Simulation summary

1. (010) IrPtGeSi surface (P21/m, no. 11), 5.4-Å-thick slab: PBEsol surface formation energy 1.89 J/m²
2. OsRuB4 (Pmm2), (110) surface, 9.7 Å film: vdW-DF (remark: doubtful: it includes the strain energy of another functional's geometry) surface formation energy 2.00 J/m²
3. (10-10) NiAs-type CrSe surface (P63/mmc, no. 194), 6.5-Å-thick slab: PBE (remark: not the ground state) surface formation energy 0.43 J/m²
4. (0001) Co3Si surface (P63/mmc, no. 194), 7.8-Å-thick slab: optB88-vdW (remark: doubtful: it includes the strain energy of another functional's geometry) surface formation energy 2.33 J/m²